| compound | system | method | remark | segregation energy from substitutional solution in bulk aluminum (negative when the solute is bound) [eV] |
|---|---|---|---|---|
| Zn at the Σ11 (113)[1-10] symmetric tilt grain boundary in fcc Al | substituting for Al 1.3 Å from the boundary plane, one solute atom per 0.93 nm² | r2SCAN | this method missed its lab check | -0.07 |